Calculations on cubic rubidium lithium gadolinium bromide (Rb₂LiGdBr₆) [Fm3̄m] with r²SCAN+rVV10 yield a magnetisation of 0.25 T.
Calculations on orthorhombic scandium titanium phosphide (ScTi₂P) [Cmcm] with r²SCAN yield a permittivity at 633 nm (ε1) of 0.58 and a permittivity at 633 nm (ε2) of 17.